compound	symmetry	case	theory	remark	log10 of the vacancies per host atom needed to trap half of the He (100 °C)	log10 of the vacancies per host atom needed to trap half of the He (400 °C)	log10 of the vacancies per host atom needed to trap half of the He (800 °C)
AlIr	#221	helium trapped by the iridium vacancy	RPBE on rescaled r2SCAN geometries	not checked against measurements; the real crystal is probably full of vacancies, unlike this ideal one	-55.1	-30.3	-18.9
Al	#225	He–vacancy complex	r2SCAN+rVV10 on rescaled r2SCAN geometries	not checked against measurements	-36.8	-20.2	-12.5
ZrSi₂	#63	helium trapped by the zirconium vacancy	RPBE on rescaled r2SCAN geometries	not checked against measurements	-30.8	-17.5	-11.3